1. D0c Pt3Al, Ni_Pt defect (site 1 of 2), 1/24 substitution: HSE06 (remark: doubtful: it includes the strain energy of another functional's geometry) ΔE_sub 0.6 eV